DFT results

With DFT (PBEsol), we obtain for Ba2EuReO6 [Fm-3m] (remark: not the ground state) a mean density of states in a window of roughly ±0.2 eV centred on E$_{F}$ of 0.551 states/eV per atom, a degree of spin polarisation around E$_{F}$ of 24.09 % and a maximum spin magnetic moment on a single atom of 6.259 μ_B.
Calculations on a (100)-oriented film of SnLaO (around 10 Å in thickness, indices relative to the ordered structure's axes, outermost La exchanged for Gd) with PBEsol+U yield a degree of spin polarisation around E$_{F}$ of -0.28 % and a maximum spin magnetic moment on a single atom of 6.892 μ_B.
With MACE-MPA-0 (machine-learned potential), we obtain for ordered Rb$_{0.5}$K$_{0.5}$CuH$_{2}$ [#216] a highest zone-center phonon frequency of the computed cell of 1614 cm-1, a ν$_{VRH}$ of 0.275, a polycrystalline longitudinal elastic wave velocity v$_{l}$ of 4.334 km/s, a transverse elastic wave velocity in the polycrystal of 2.416 km/s and a θ$_{D}$^el of 325.8 K.
With DFT-LDA, we obtain for a S dopant on a Cl site (site 1 of 6) in TcKCl$_{3}$ [#9] (1 out of 24) (remark: doubtful: it includes the strain energy of another functional's geometry) a ΔE$_{sub}$ of 0.73 eV.